Computed values

| formula | method | remark | result |
|---|---|---|---|
| amorphous As19Ge11S50.4Se19.6 | a learned potential | - | density 3.022 g/cm³; number density 33.793 atoms/nm³; mean coordination 2.411 |
| a-Ni–Si (66 at.% Ni and 34 at.% Si) | r²SCAN | a learned potential made the glass | density 7.276 g/cm³; mean coordination 11.788; mean bond length 2.476 Å; formation energy -0.411 eV/atom |
| melt-quenched amorphous Ge–Sb–Te (7 at.% Ge, 27 at.% Sb and 66 at.% Te) | r2SCAN+rVV10 | a learned potential made the glass | density 5.78 g/cm³ |
| melt-quenched amorphous hafnium titanium oxide (Ti/(Hf+Ti) = 0.47) | r2SCAN+rVV10 | a learned potential made the glass | density 7.04 g/cm³ |